DFT results

tungsten disulphide (WS$_2$), W recoil, 2H polytype, bonded to 6 S, 150-atom cell at 0 K, at r2SCAN+rVV10's lattice, kicked along [-1 0.5 0.5 0.29], 24° from pointing at a bonded neighbour, on a line that passes 1.0 Å from the S atom 2.2 Å ahead; r²SCAN molecular dynamics (remark: not checked against measurements); displacement threshold T$_d$ for residual damage of any type: 19.7 eV; E$_d$ (Frenkel defect, not necessarily of the primary knock-on atom): 19.7 eV
cubic aluminum antimonide (AlSb) (F-43m, no. 216), Sb recoil, bonded to 4 Al, 144-atom cell at 0 K, kicked about 3° off [111], 68° from pointing at a bonded neighbour, on a line that passes 2.3 Å from the Al atom 4.6 Å ahead; r²SCAN molecular dynamics (remark: not checked against measurements); displacement threshold T$_d$ for residual damage of any type: 12.5 eV; E$_d$ (Frenkel defect, not necessarily of the primary knock-on atom): 12.5 eV